Simulation summary

## freestanding (112)-oriented tetragonal Hf0.5Zr0.5O2 (P42/nmc) thin film with a thickness of 8 cation layers, Miller indices referred to a 3.6 × 3.6 × 5.2 Å cell, alternating Hf and Zr planes, 5 H2O adsorbed per 37 Å² cell on each surface
r2SCAN+rVV10 results
remark: not checked against measurements; it may have no barrier to the lower form; only metastable
surface excess stress parallel to the cell edge of length 5.06 Å (positive values indicate tension): -0.68 N/m
surface stress perpendicular to the 5.06 Å cell edge (tensile positive): -0.95 N/m
magnitude of the surface shear stress along the 5.06 Å cell edge: 0.60 N/m